* HfAuZn4 (P6/mmm), (11-20) surface, 8.6 Å film: r2SCAN+D3(BJ)+SOC WF 4.34 eV
* V5Cr4Ni (P4/mmm), (110) surface, 8.2 Å film: HSEsol WF 4.96 eV
* LaTa2Fe3 (P4/mmm), (101) surface, 11.6 Å film: DFT-r2SCAN WF 3.55 eV
* W$_5$Ag intermetallic, film with its surfaces parallel to the (010) planes, about 14 Å thick ({100} on the underlying cubic axes), with Ta for the outermost W: DFT-r2SCAN WF 4.37 eV
* YPdBC, film with its surfaces parallel to the (100) planes, about 9 Å thick (on the ordered crystal's own axes), with Cu for the outermost Pd: OFR2 WF 3.39 eV
* PtNi2 (Cmcm), (010) surface, 11.0 Å film: DFT (LDA) WF 5.67 eV
* Sr3PdCu, (010) film, about 8 Å thick (on the ordered crystal's own axes), with Ca for the outermost Sr: optB88-vdW WF 3.08 eV
* PtO$_2$ (platinum dioxide) (Pa-3), (001) face, 4.9 Å film: DFT-PBEsol WF 6.48 eV
* Hf$_3$RhCu$_2$ intermetallic, film with its surfaces parallel to the (110) planes, about 9 Å thick ({110} on the underlying cubic axes), with Ni for the outermost Cu: DFT-HSE06 WF 4.02 eV
* Mg$_4$RhNi intermetallic (I422), (100) face, 9.3 Å film: DFT-PBEsol WF 3.45 eV
* ZrNb$_3$Al$_2$C$_2$ (zirconium niobium aluminum carbide) (P3m1), (11-20) face, 7.8 Å film: DFT-r2SCAN WF 3.28 eV
* VMn$_2$Co intermetallic (Fm-3m), (110) face, 4.0 Å film: DFT (LDA) (remark: doubtful) WF 4.50 eV